Calculated properties

Formula  Symmetry  System  Functional  Remark  Result
bare monoclinic ZrO2(-111)  -  C atom (bonded to 3 H and C; one of 4 alike) of intact adsorbed Zr(NEtMe)4, coverage 0.75 per nm²  PBEsol ΔSCF on r2SCAN+rVV10 geometries  not checked against measurements  C 1s XPS binding-energy shift relative to C bonded to 3 H and C in gaseous tetrakis(ethylmethylamido)zirconium (TEMAZ) -0.34 eV
a shorted capacitor of polar (Pca21) Hf0.5Zr0.5O2 (001) between Ti-ended TiN(111) electrodes  -  8 cation planes thick, ordered alloy, rock-salt TiN strained to fit the film, abrupt single-domain model, polarization counted from cubic fluorite, with La in place of all the outermost cations and 1/2 O removed for each outermost cation at its top interface, polarized toward the top interface  PBEsol with a finer k-mesh on r2SCAN+rVV10 geometries  the same calculation in HSE06 missed its lab check; sensitive to spin  electron barrier height for polarization directed away from the interface 0.74 eV; conduction-band offset from the electrode Fermi level (P toward the interface) 0.85 eV; hole injection barrier at the electrode from which the polarization points away 3.30 eV; EF − EV at the interface that the polarisation points towards 3.18 eV
WC  #187  WC-type structure, in compression along [2-1-10], other stresses relaxed  r2SCAN  -  energy increase ΔE over the unstrained state at 12% compressive strain 424.4 meV per atom; energy increase ΔE over the unstrained state at 14% compressive strain 609.5 meV per atom; energy increase ΔE over the unstrained state at 16% compressive strain 838.2 meV per atom; energy increase ΔE over the unstrained state at 18% compressive strain 1112.3 meV per atom; energy increase ΔE over the unstrained state at 20% compressive strain 1416.7 meV per atom
rutile TiO2  #136  complex of the H interstitial and a substitutional Al impurity at the Ti site, charge 0  r2SCAN  such values missed their lab check  initial-state O 1s BE shift vs. pristine bulk (one atom, 2.8 Å from defect center) -0.06 eV; initial-state O 1s BE shift vs. pristine bulk (one atom, 2.9 Å from defect center) -0.22 eV; initial-state O 1s BE shift vs. pristine bulk (one atom, 3.0 Å from defect center) 0.01 eV; initial-state O 1s BE shift vs. pristine bulk (one atom, 3.5 Å from defect center) -0.04 eV; initial-state O 1s BE shift vs. pristine bulk (one atom, 4.3 Å from defect center) 0.17 eV
zircon-type ZrSiO4  -  substitutional Zn impurity at the Si site  r2SCAN  this charge state isn't settled  zinc Bader net charge at a total defect charge of 0 1.52 e
Si(100)-2×1 fully covered by F-Si-Si-F dimers  -  recoil ejection of SiF from the surface, kick 50° from the outward normal at a random open azimuth to the group SiF as a whole, which has 3 Si-Si bonds to the surface and whose Si lies 1.51 Å below the highest atom, 1.18 nm² cell at 0 K, one trajectory after a recoil of 7.925 eV, the departing fragment being the kicked atoms with any ligands that hung on them, less any that have broken away  r2SCAN molecular dynamics  may be off, as the trajectory didn't conserve energy well  decelerating force on the departing fragment at 15.67 fs 2.06 eV/Å; decelerating force on the departing fragment at 31.3 fs 2.63 eV/Å; decelerating force on the departing fragment at 60.36 fs 0.57 eV/Å; decelerating force on the departing fragment at 96.18 fs 0.53 eV/Å; decelerating force on the departing fragment at 148.48 fs -0.74 eV/Å; decelerating force on the departing fragment at 194.25 fs -1.91 eV/Å
MgO  #225  substitutional Au impurity at the Mg site, charge +2, spin 1/2, about D4h symmetry, nucleus: O with 5 Mg at 2.08 to 2.13 Å and 1 Au at 2.21 Å, 2.21 Å from the atom with the most spin, mean of 2 alike  HSE06  -  isotropic hyperfine parameter a for ¹⁷O -76.6 MHz; A_dip(¹⁷O) (A∥ = A_iso + 2A_dip) -40.2 MHz; ¹⁷O quadrupole coupling constant -5.22 MHz; quadrupole asymmetry parameter 0.00; integrated spin magnetization in the atom's Voronoi volume 0.236 electrons; s contribution to the site's PAW-sphere spin magnetisation 0.011 electrons
clean Co(0001) surface  -  surface Co atom (bonded to H and 9 Co, and to C of the adsorbate; level with the adsorbate-free surface's top heavy atom; one of 2 alike) beside intact adsorbed (benzene)(1,3-cyclohexadiene)ruthenium, coverage 1.19 per nm²  r2SCAN ΔSCF on r2SCAN+rVV10 geometries  its lab check passed, but had no case like this; partly dissociated, with a bond stretched by over 18%; its calibration, in a metal, may not carry over; about the mean of a spin-split line  Co 2p3/2 binding energy (referenced to the Fermi level, calibrated to one measured line) 778.35 eV
gaseous TeH(OtBu)  -  name: (tert-butoxo)hydridotellurium  G0W0@ωB97X-D3(BJ)//ωB97X-D3(BJ)  -  ionization energy of occupied level 1, counted from the highest, degenerate levels grouped 8.2 eV
zinc-blende GaAs  #216  complex of a substitutional Te impurity at the As site and a substitutional Be impurity at the Ga site, in its lowest form at each charge  r2SCAN  -  relaxation volume ΔV_rel of the 0 charge state -0.1 Å^3; dE_f/dε for biaxial strain in the (001) plane, tension positive, q = 0 1 meV/%; strain sensitivity of the defect formation energy under [110] uniaxial tensile stress, signed minimum over orientations (q = 0) -1 meV/%; dE_f/dε for uniaxial stress ∥ [110] (ε > 0 in tension, q = 0, max. over orientations) 2 meV/%
SiH2I on Si-terminated NiSi2(111) with 6.1 I atoms per nm² preadsorbed  -  1.15 nm² cell  rev-vdW-DF2  -  net charge of the adsorbed species by Bader analysis 0.07 e; work function change upon adsorption, ΔΦ -0.23 eV; highest harmonic wavenumber of the adsorbate 2208 1/cm
reaction cyclo[C(CHCH)CHCHCHCH]* → CHCHCHCHCCHCH* on Ni/Si-terminated NiSi(010) (axes b < a < c)  -  -  harmonic transition-state theory on r2SCAN+rVV10//rev-vdW-DF2  the same calculation in rev-vdW-DF2 missed its lab check on barriers  log10 of the forward rate coefficient in s⁻¹ at 200 °C 1.0; log10 of the forward rate coefficient in s⁻¹ at 300 °C 3.2; log10 of the forward rate coefficient in s⁻¹ at 400 °C 4.7; base-10 logarithm of the reverse reaction rate constant in s⁻¹ at 300 °C 3.1
amorphous In-Ga-O with In:Ga = 3:1  -  O atom (neighbours Ga at 1.97 Å (which has 6 O), In at 2.10 Å (5 O), In at 2.19 Å (6 O), In at 2.29 Å (6 O)), defect-free, quenched sample 7  r2SCAN ΔSCF  not checked against measurements; a learned potential made the glass  ΔEB(O 1s) with respect to the pristine-film O average 0.21 eV
4H-SiC  #186  complex of a Si-on-C antisite defect and a Si-on-C antisite defect, 4H polytype, charge +2, Cs symmetry, local vibrational mode: the 3rd highest of 3, in a phonon gap  HSE06 at r2SCAN's lattice  its lab check passed, but had no case like this  harmonic frequency ω 655 1/cm
monoclinic Ga2O3  -  complex of a substitutional Mg impurity at the Ga site and a substitutional In impurity at the Ga site, charge 0, spin 1/2, on the Ga site with 6 O at a mean 2.00 Å and the Ga site with 6 O at a mean 2.00 Å, about C1 symmetry, nucleus: Ga with 4 O at 1.81 to 1.91 Å, 1.91 Å from the atom with the most spin  PBEsol on HSE06 geometries  -  nuclear quadrupole coupling constant (NQCC) of gallium-69 24.8 MHz; integrated spin magnetization in the atom's Voronoi volume -0.003 electrons
amorphous In-Ga-Zn-O (In:Ga:Zn = 1:2:1)  -  O atom (bonded to 2 In and 2 Zn; 3.10 Å from the defect) at an O vacancy with one H 3.9 Å away (charge -1; as H on metal; the missing O was bonded to 2 Ga and 1 Zn; the metals nearest to the vacant site are Ga at 1.3 Å, Ga at 2.1 Å, In at 2.1 Å, Ga at 3.3 Å and Ga at 3.4 Å)  r2SCAN  such values missed their lab check; a learned potential made the glass; metals trap two of the electrons, and in HSE06 such forms are almost never as stable as charge +1  ¹⁷O C_Q 4.06 MHz; η (EFG) 0.40
insertion Pt(CH3)2(CO)2(g) + SiCl2(g) → Pt(SiCl2CH3)(CH3)(CO)2(g)  -  -  PBE0-D3(BJ)//ωB97X-D3(BJ)  the same calculation in ωB97M-V missed its lab check on transition metals' reaction enthalpies  ΔrH(298 K) -257.6 kJ mol⁻¹
product complex of the gas-phase ligand exchange RhF6 + SiH3N(CH3)2 → Rh(N(CH3)2)F5 + SiH3F  -  quartet  ωB97X-D3(BJ)  -  Rh–F separation for the bond that undergoes scission in the reaction 3.72 Å; Mayer bond order (MBO) of the Rh–F bond cleaved during the reaction 0.00; Si–N separation for the bond that undergoes scission in the reaction 4.09 Å; Mayer bond order (MBO) of the Si–N bond cleaved during the reaction 0.00; separation of the rhodium and nitrogen atoms between which the reaction forms a bond 2.02 Å; Rh–N Mayer BO (bond made in the reaction) 0.60
wurtzite AlN with Mg on 8.33% of the cation sites and Ti on 8.33% of the cation sites  -  (0001) film at -2% biaxial strain, one quasi-random Al40Mg4Ti4N48 cell, uniform polarization reversal through the layered hexagonal structure  r2SCAN  not checked against measurements  energy barrier for polarization reversal 481.3 meV per formula unit; energy difference between the reversed and initial states at fixed dopant positions 5.8 meV per formula unit; switched charge density along c divided by two (Ps) 139.1 μC cm⁻²
theta-Al2O3  C2/m  N on O's site, on the O site with 3 Al neighbours at a mean 1.79 Å, net spin 0 μB at charge +1 and 1 μB at charge 0  r2SCAN  from an extrapolated curve; such values missed their lab check  lattice relaxation energy in charge state +1, starting from the relaxed structure of charge state 0 1.31 eV; HR factor, q = +1, starting at the q = 0 geometry 17
amorphous In-Ga oxide (In:Ga = 1:1)  -  O atom (bonded to 1 In and 2 Ga; 2.48 Å from the defect) at interstitial H (charge +1; as a hydroxyl; nearest metals Ga at 2.4 Å, Ga at 2.5 Å, Ga at 2.5 Å, Ga at 2.6 Å and In at 3.2 Å)  r2SCAN  not checked against measurements; a learned potential made the glass; without the cell's charged background, about 0.2 eV higher per unit of positive charge; with the core hole its sign may differ  initial-state O 1s core-level binding energy shift relative to the O average in the defect-free film 0.21 eV; O 1s binding energy shift without final-state effects, relative to the same atom in the absence of the defect 0.07 eV
the gas-phase protolysis NbH3Cp2 + HCOOH → NbH3(HCOO)Cp + CpH  -  -  ωB97X-D3(BJ)  -  bond length r(Nb–C) (reactant 1, reacting bond) 2.37 Å; BO_Mayer(Nb–C) of the reacting bond in reactant 1 2.02; Hirshfeld partial charge on the Nb atom of the first reactant 0.41 e; R_H–O (reacting bond in reactant 2) 0.97 Å; Mayer bond order in reactant 2 of the H–O bond involved in the reaction 0.95
cubic InP  #216  complex of a substitutional N impurity at the P site and a substitutional Be impurity at the In site, in its lowest form at each charge  HSE06  the pair may not be bound  thermodynamic transition level ε(+2/-1) relative to the valence band maximum at a hydrostatic volumetric strain of -1.5% 0.003 eV; thermodynamic transition level ε(+2/-1) relative to the valence band maximum at a hydrostatic volumetric strain of +1.5% 0.295 eV; thermodynamic transition level +2/-1 above the valence band edge for +2% biaxial strain on (001), in the most stable defect orientation 0.231 eV; Fermi level above EV at which the stable charge state changes between +2 and -1, for the lowest-energy defect orientation at -1% strain under uniaxial stress along [110] 0.069 eV; Fermi level above EV at which the stable charge state changes between +2 and -1, for the lowest-energy defect orientation at +1% strain under uniaxial stress along [110] 0.170 eV
monoclinic HfO2  -  complex of a substitutional N impurity at the O site and a substitutional N impurity at the O site, on the O site with 3 Hf neighbours at a mean 2.08 Å and the O site with 3 Hf neighbours at a mean 2.08 Å, net spin 2 μB at charge +2 and 1 μB at charge +1  DD-r2SCAN  the spin is unsure; such barriers missed their lab check, and real ones can be far lower  classical electron capture barrier at charge +2 from the configuration coordinate diagram 1.30 eV; electron capture barrier from Marcus theory (initial charge state +2) 0.98 eV